Computed values

GGA-PBE predicts that BaSrHfPbO6 (space group Pmmm) (remark: doubtful: it includes the strain energy of another functional's geometry) has an energy relative to the composition-weighted average of Ba2HfPbO6 and Sr2HfPbO6 in their P4/mmm forms of 1.042 meV/atom.